| compound | case | theory | remark | kinetic energy E_k of Xe after scattering from the surface [eV] | fraction of incident energy retained by the reflected Xe [%] | outgoing angle of the reflected xenon atom with respect to the surface normal [degrees] | scattering angle of reflected Xe relative to the incident direction [degrees] |
|---|---|---|---|---|---|---|---|
| Br-terminated Si(100)-(2×1) (one Br per dimer atom) | one impact of a neutral 25 eV Xe atom, vertical incidence, aimed 0.1 Å from the highest Si, line passing 0.77 Å from an Br at z = +2.1 Å and 0.10 Å from an Si at z = 0 (z up from the top), slab 0 K | r2SCAN molecular dynamics | not checked against measurements; one trajectory, not a mean | 1.75 | 7.0 | 26 | 154 |
| W(110) without adsorbates | one impact of a neutral 25 eV Xe atom, launched straight down at a 0 K slab, toward a spot 0.1 Å from the highest W atom, on a line 0.10 Å from a top W and 1.48 Å from another W 2.1 Å below the top | r2SCAN molecular dynamics | one trajectory, not a mean | 2.55 | 10.2 | 14 | 166 |